| Compound | Method | Remark | Result |
|---|---|---|---|
| CH₂NH(ads) → CHNH(ads) + H(ads) on Al-terminated Al₃Ti(110) | harmonic transition-state theory on rev-vdW-DF2 | this method missed its lab check on barriers | log10 of the forward rate constant in s⁻¹ (200 °C) 8.0; log10 of the forward rate constant in s⁻¹ (300 °C) 8.9; log10 of the forward rate constant in s⁻¹ (400 °C) 9.5; log10 of the backward rate constant in s⁻¹ (300 °C, per site at unit coverages) 10.1; log10 of the reaction probability per collision from the gas (300 °C) 0.0 |
| the reaction Nb(N(CH3)2)2* + H* → Nb(N(CH3)2)* + HN(CH3)2* on Si-terminated NbSi2(10-12) | harmonic transition-state theory on rev-vdW-DF2 | this method missed its lab check on barriers | log10 of the forward rate constant in s⁻¹ (200 °C, per site at unit coverages) 1.3; log10 of the forward rate constant in s⁻¹ (300 °C, per site at unit coverages) 3.8; log10 of the forward rate constant in s⁻¹ (400 °C, per site at unit coverages) 5.5; log10 of the backward rate constant in s⁻¹ (300 °C, per site at unit coverages) 6.6 |
| SiBr₃N(CH₃)₂* → N(CH₃)₂* + SiBr₃* on TiSi₂(021) (C49, Si-term., a < c < b) | harmonic transition-state theory on optB88-vdW//rev-vdW-DF2 | the same calculation in rev-vdW-DF2 missed its lab check on barriers; only an estimate, as no saddle converged | log10 of the forward rate constant in s⁻¹ (200 °C) -1.4; log10 of the forward rate constant in s⁻¹ (300 °C) 1.1; log10 of the forward rate constant in s⁻¹ (400 °C) 2.8; log10 of the backward rate constant in s⁻¹ (300 °C, per site at unit coverages) -5.7; log10 of the reaction probability per collision from the gas (300 °C) -10.1 |
| the reaction SiCl2CH2CHCH2* → SiClCH2CHCH2* + Cl* on Ni-terminated δ-Ni2Si(100) (axes b < a < c) | harmonic transition-state theory on optB88-vdW//rev-vdW-DF2 | the same calculation in rev-vdW-DF2 missed its lab check on barriers | log10 of the forward rate constant in s⁻¹ (200 °C) 9.6; log10 of the forward rate constant in s⁻¹ (300 °C) 10.2; log10 of the forward rate constant in s⁻¹ (400 °C) 10.6; log10 of the backward rate constant in s⁻¹ (300 °C, per site at unit coverages) 11.2 |